DFT results

formula, symmetry, case, method, volume [Å³/atom]
NbSeS, P3m1, superlattice with a 1 + 1 repeat, GFN1-xTB (tight binding), 16.1
TaCo2Al, Fm-3m, -, EAM (force field), 13.7